Calculated properties

SrPa2PuO8 in I-4m2 | r2SCAN shifted to the HSE06 gap | long-wavelength limit of the optical refractive index n<sub>∞</sub> 2.19 | high-frequency dielectric constant 4.78 | optical constant n at 589 nm 2.25 | long-wavelength birefringence 0.009 | birefringence at a wavelength of 589 nm 0.012 | Abbe's number 26
monoclinic KVO<sub>2</sub>(SeO<sub>4</sub>)·H<sub>2</sub>O in P2<sub>1</sub>/c, #14 | r²SCAN | electron band mass 4.40 m0
monoclinic Ba<sub>2</sub>Pt<sub>6</sub>GaSn in C2/m, #12 | r²SCAN | theoretical band gap in the presence of spin-orbit coupling 0.00 eV
monoclinic La<sub>4</sub>SiAsS<sub>2</sub> in P2/m, #10 | r2SCAN+rVV10 | EFG V<sub>zz</sub> (Si) 0.28 ×10²¹ V/m² | EFG asymmetry (Si) 0.52 | EFG V<sub>zz</sub> (As) 1.70 ×10²¹ V/m² | EFG asymmetry (As) 0.41 | magnitude of C<sub>Q</sub>(As) 12.8 MHz | highest As NQR frequency 6.57 MHz
monoclinic LaMg<sub>3</sub>Ag<sub>2</sub> in C2/m, #12 | r²SCAN | mean La Bader volume 26.6 Å³ | mean Mg Bader volume 10.4 Å³ | mean Ag Bader volume 42.5 Å³
monoclinic Rb<sub>3</sub>Ba<sub>2</sub>NpO<sub>6</sub> in C2/m, #12 | r²SCAN | density of states effective mass for electrons 7.0 m0 | 300 K effective density of conduction-band states N<sub>C</sub> 4.6e+20 cm^-3 | energy difference from the first conduction band to the next with the same spin 0.00 eV | energy offset to the CBM of the other spin channel 0.50 eV | m<sub>h</sub> 26 m0 | density of states effective mass of holes 10 m0
monoclinic La<sub>6</sub>GeAs<sub>2</sub>Se<sub>3</sub> in C2/m, #12 | r2SCAN+rVV10 | σ<sub>abs</sub>/V for a small spherical nanoparticle in water at λ = 400–700 nm 11 μm²/μm³ | σ<sub>abs</sub>/V for a small spherical nanoparticle in water at λ = 700–1350 nm 13 μm²/μm³
BaIrAl3 in Pm-3m | r²SCAN | interband contribution to ε<sub>2</sub> at 0.5 eV 20 | interband contribution to ε<sub>2</sub> at 0.75 eV 16 | interband contribution to ε<sub>2</sub> at 1 eV 13 | interband contribution to ε<sub>2</sub> at 1.25 eV 11 | interband contribution to ε<sub>2</sub> at 1.5 eV 9.5 | interband contribution to ε<sub>2</sub> at 2 eV 12
orthorhombic K<sub>3</sub>ScMo<sub>3</sub>O<sub>12</sub> in Pca2<sub>1</sub>, #29 | r²SCAN | EFG V<sub>zz</sub> (Sc) -1.06 ×10²¹ V/m² | EFG asymmetry (Sc) 0.44 | magnitude of C<sub>Q</sub>(Sc) 5.66 MHz | highest Sc NQR frequency 1.19 MHz
tetragonal BaBe<sub>2</sub>AsP in I4mm, #107 | r²SCAN | mean Ba Bader volume 25.2 Å³ | mean Be Bader volume 2.5 Å³ | mean As Bader volume 33.0 Å³ | mean P Bader volume 31.4 Å³
zinc-blende BeTe | r²SCAN | shear modulus 42.7 GPa | tensile modulus 103 GPa | Poisson's ratio ν 0.21 | D<sub>calc</sub> 5.01 g cm⁻³ | bulk modulus (K) 59.3 GPa | universal elastic anisotropy (A<sub>U</sub>) 0.31 [experiment: density 5.09 g/cm³ (zincblende, calculated density), bulk modulus 66.8 GPa]
tetragonal Sr<sub>2</sub>NiPt<sub>3</sub>Si<sub>4</sub> in P-4m2, #115 | r²SCAN | d<sub>NN</sub>(Ni–Si) 2.43 Å | d<sub>NN</sub>(Pt–Si) 2.43 Å | d<sub>NN</sub>(Sr–Pt) 3.25 Å
trigonal Sc<sub>2</sub>MgAu<sub>3</sub> in P-3m1, #164 | r²SCAN | σ<sub>abs</sub>/V for a small spherical nanoparticle in water at λ = 400–700 nm 30 μm²/μm³ | σ<sub>abs</sub>/V for a small spherical nanoparticle in water at λ = 700–1350 nm 4.7 μm²/μm³
rhombohedral TlAcI in R-3m, #166 | HSE06 | theoretical energy gap 0.6 eV
tetragonal In<sub>3</sub>ICl<sub>2</sub> in I4/mmm, #139 | r2SCAN+rVV10 | d<sub>NN</sub>(In–Cl) 3.12 Å | d<sub>NN</sub>(In–I) 3.28 Å
monoclinic (H<sub>3</sub>O)Nd(SO<sub>4</sub>)<sub>2</sub> in P2<sub>1</sub>/c, #14 | r2SCAN+rVV10 (remark: 4f levels left out) | theoretical energy gap 6.3 eV
orthorhombic Y<sub>2</sub>RhIrSi<sub>4</sub> in Amm2, #38 | r²SCAN | hyperbolic spectral bandwidth Δ(ħω) 0.00 eV | average imaginary part of the interband relative permittivity (800–2500 nm) 26
tetragonal LaCo<sub>2</sub>As<sub>2</sub> in P4/nmm, #129 | r²SCAN | occupied As 4s band center relative to the Fermi level -11.62 eV | As 4p PDOS per atom integrated over occupied states 3.6 | occupied As 4p band center relative to the Fermi level -4.04 eV
orthorhombic Ca<sub>3</sub>Ni<sub>3</sub>Al in Cmcm, #63 | r²SCAN (remark: metallic, and in good metals electrons carry most of the heat) | K/μ 2.07 | longitudinal elastic wave velocity (v<sub>l</sub>) 5.09 km s⁻¹ | shear wave velocity 2.76 km s⁻¹ | average elastic wave velocity v<sub>m</sub> 3.08 km s⁻¹ | T<sub>D</sub> 337 K | minimum lattice thermal conductivity 0.80 W m⁻¹ K⁻¹
MgAl2H8 in P-3m1 | r2SCAN+rVV10 | density of states effective mass for electrons 1.5 m0 | 300 K effective density of conduction-band states N<sub>C</sub> 4.8e+19 cm^-3 | gap to the next-higher conduction band 0.64 eV | m<sub>h</sub> 1.6 m0 | density of states effective mass of holes 4.5 m0 | valence-band effective DOS at 300 K 2.4e+20 cm^-3
rhombohedral La<sub>2</sub>ZnZrO<sub>6</sub> in R-3, #148 | r²SCAN | magnitude of C<sub>Q</sub>(Zn) 3.95 MHz | highest Zn NQR frequency 1.19 MHz | EFG V<sub>zz</sub> (Zr) 4.91 ×10²¹ V/m² | EFG asymmetry (Zr) 0.00 | magnitude of C<sub>Q</sub>(Zr) 20.9 MHz | highest Zr NQR frequency 6.27 MHz
Ca2PdGa7 in P-4m2 | r²SCAN | formation energy from the elements -0.5 eV/atom
triclinic RbAs<sub>2</sub>S<sub>4</sub> in P-1, #2 | r2SCAN+rVV10 | Rb 4p PDOS per atom integrated over occupied states 6.0 | Rb 4p-band center vs. VBM (occupied states) -10.46 eV | As 4s PDOS per atom integrated over occupied states 1.8 | As 4s-band center vs. VBM (occupied states) -10.15 eV | As 4p PDOS per atom integrated over occupied states 2.7 | S 3p PDOS per atom integrated over occupied states 4.5
trigonal CsInBiH in P3m1, #156 | r2SCAN+rVV10 | energy separation between the two highest valence bands 0.00 eV
tetragonal TiNb<sub>4</sub>Mn<sub>5</sub> in P4/mmm, #123 | r²SCAN | d<sub>NN</sub>(Nb–Mn) 2.60 Å | d<sub>NN</sub>(Ti–Mn) 2.62 Å
tetragonal Rh<sub>5</sub>Cu<sub>2</sub>SiB<sub>2</sub> in P4/mbm, #127 | r²SCAN | average imaginary part of the interband relative permittivity (800–2500 nm) 38
monoclinic GaPaCl<sub>5</sub> in C2/c, #15 | r2SCAN+rVV10 | theoretical smallest direct gap 1.15 eV | theoretical band gap in the presence of spin-orbit coupling 0.88 eV
tetragonal Ra<sub>2</sub>LaAmO<sub>6</sub> in I4/m, #87 | HSE06 | theoretical smallest direct gap 3.29 eV
tetragonal La<sub>5</sub>Mg<sub>4</sub>Ag<sub>4</sub> in I4/m, #87 | r²SCAN | hyperbolic spectral bandwidth Δ(ħω) 0.00 eV | average imaginary part of the interband relative permittivity (800–2500 nm) 45
cubic Sr<sub>2</sub>AuScO<sub>6</sub> in Fm-3m, #225 | r²SCAN | bulk elastic modulus 158 GPa
monoclinic La<sub>6</sub>Ir<sub>3</sub>P in P2<sub>1</sub>/m, #11 | r²SCAN | worst-axis resistivity scaling figure of merit ρ<sub>0</sub> × λ 64.2 ×10⁻¹⁶ Ω m²
monoclinic CaLaV<sub>2</sub>O<sub>6</sub> in Pm, #6 | r2SCAN+U | elastic stiffness C44 109 GPa | elastic stiffness C55 98.4 GPa | elastic stiffness C66 92.1 GPa | elastic stiffness C15 10.0 GPa | elastic stiffness C25 -1.0 GPa | elastic stiffness C35 0.8 GPa